OH-terminated amorphous SiO2 (4.1 OH nm⁻²), reaction O-H* + O-Pd(acac)* → (O)2Pd* + Hacac (later ligand exchange; following O-H* + Pd(acac)2 → O-Pd(acac)* + Hacac; the grafted Pd is bonded to one O and one OH of the surface), simulation box cross-sectional area: 1.45 nm2 by HSE06-D3(BJ)//r²SCAN+rVV10 with a ωB97M-V cluster correction (remark: not checked against measurements; may be largely strain; one patch of a glass that a learned potential made) → volatile by-product desorption energy 2.74 eV